Simulation summary

Au<sub>4</sub>ScMg<sub>2</sub>Sr (R-3m), neutral Sc-on-Au antisite (ScAu) (4-fold site), 32-atom cell, from the pure elements by MACE-MPA-0 (machine-learned potential) → formation energy 2.17 eV
AlInNSb (P3m1), neutral N vacancy (VN), 36-atom cell, from the pure elements by DFT-PBEsol → formation energy 0.25 eV
Pt3Pd3Zn (P63/m), neutral Pt vacancy, 28-atom cell, from the pure elements by MACE-MPA-0 (machine-learned potential) → formation energy 1.00 eV
GaIn<sub>7</sub>AsSb<sub>7</sub> (P1), neutral In vacancy (VIn) (site 1 of 7), 48-atom cell, from the pure elements by DFT-r2SCAN (remark: doubtful: it includes the strain energy of another functional's geometry) → formation energy 2.50 eV
Pt4S3Se4Te (Cm), neutral Pt-on-S antisite (site 3 of 3), 24-atom cell, from the pure elements by optB88-vdW (remark: doubtful: it includes the strain energy of another functional's geometry) → formation energy 1.40 eV
MgB<sub>2</sub>F<sub>8</sub> (C2/m), neutral B vacancy (VB), 33-atom cell, from the pure elements by r2SCAN+D3(BJ) → formation energy 14.08 eV
AlNiCoNb (F-43m), neutral Nb vacancy (VNb), 32-atom cell, from the pure elements by DFT-HSE06 (remark: doubtful: it includes the strain energy of another functional's geometry) → formation energy 2.46 eV
Hg<sub>2</sub>Cd<sub>2</sub>MgS<sub>5</sub> (Imm2), neutral Hg vacancy (VHg) (site 2 of 2), 30-atom cell, from the pure elements by r2SCAN+D4 (remark: doubtful: it includes the strain energy of another functional's geometry) → formation energy 3.24 eV
Al<sub>2</sub>In<sub>2</sub>AsSb<sub>3</sub> (Cm), neutral As-on-In antisite (AsIn) (site 1 of 4), 48-atom cell, from the pure elements by DFT-PBEsol (remark: doubtful: it relaxed to a cell whose proportions differ from the given one's by over 8%) → formation energy 1.14 eV
Cr<sub>2</sub>MoNbC<sub>2</sub> (P4mm), neutral interstitial H (H<sub>i</sub>), 24-atom cell, from the pure elements by PET-OMat-S (machine-learned potential) → formation energy 0.08 eV
MgZn2-type Os<sub>2</sub>Yb, neutral Os vacancy (VOs) (6-fold site), 36-atom cell, Yb-rich by DFT-PBEsol → formation energy 2.58 eV
Nb$_{2}$MoReSe$_{8}$ (Pmm2), neutral rhenium-on-selenium antisite (site 2 of 4), 24-atom cell, μ$_{i}$ = μ$_{i}$(pure element) by MS-B86bl (remark: doubtful: it includes the strain energy of another functional's geometry) → formation energy 4.49 eV
Ge4SeTe3 (Cm), neutral Se vacancy, 32-atom cell, from the pure elements by DFT-HSE06 (remark: doubtful: it includes the strain energy of another functional's geometry) → formation energy 2.28 eV
AgSr<sub>2</sub>GeSi<sub>2</sub> (Fmmm), neutral Sr vacancy (VSr) (next to 2 Ag, 2 Ge and 8 Si), 24-atom cell, from the pure elements by DFT-PBEsol → formation energy 3.52 eV
TaHf<sub>4</sub>Se<sub>10</sub> (P-3m1), neutral Se vacancy (VSe) (site 2 of 5), 45-atom cell, from the pure elements by HSE06+D3(BJ) (remark: doubtful: it includes the strain energy of another functional's geometry) → formation energy 4.51 eV
Ca<sub>6</sub>GeO<sub>8</sub> (Fm-3m), neutral Ge-on-Ca antisite (GeCa), 30-atom cell, from the pure elements by AM05 (remark: doubtful: it includes the strain energy of another functional's geometry) → formation energy 4.68 eV
Pd<sub>9</sub>SrBa<sub>2</sub> (C2/m), neutral Pd vacancy (VPd) (site 1 of 3), 36-atom cell, from the pure elements by DFT-HSE06 (remark: doubtful: it includes the strain energy of another functional's geometry) → formation energy 1.31 eV
Y2Ni4CuP3 (P-4m2), neutral Y vacancy, 40-atom cell, from the pure elements by r2SCAN+rVV10 (remark: doubtful: it includes the strain energy of another functional's geometry) → formation energy 4.78 eV
Al<sub>2</sub>Cr<sub>2</sub>V<sub>3</sub> (R-3m), neutral Al-on-Cr antisite (Al<sub>Cr</sub>), 28-atom cell, from the pure elements by DFT-PBEsol → formation energy -0.31 eV
Al<sub>6</sub>Cu<sub>2</sub>CoRu (P3m1), neutral Cu vacancy (VCu) (next to 8 Al and 3 Ru), 40-atom cell, from the pure elements by DFT-r2SCAN → formation energy 1.59 eV
SnHgCu<sub>2</sub>S<sub>2</sub>Te<sub>2</sub> (C2), neutral Cu interstitial (Cu<sub>i</sub>), 32-atom cell, from the pure elements by DFT-HSE06 (remark: doubtful: it includes the strain energy of another functional's geometry) → formation energy 1.29 eV
PtCoSe<sub>4</sub>, neutral Se-on-Co antisite (SeCo) in a sheet, 36-atom cell, from the pure elements by rev-vdW-DF2 (remark: doubtful: it includes the strain energy of another functional's geometry) → formation energy 1.28 eV
SnAgYTe<sub>3</sub> (P2<sub>1</sub>/m), neutral Ag vacancy (VAg), 24-atom cell, from the pure elements by vdW-DF-cx (remark: doubtful: it includes the strain energy of another functional's geometry) → formation energy 0.94 eV
PbCs<sub>2</sub>Cl<sub>2</sub>At<sub>2</sub> (I4/mmm), neutral Cl vacancy (VCl), 35-atom cell, from the pure elements by DFT-PBEsol → formation energy 3.26 eV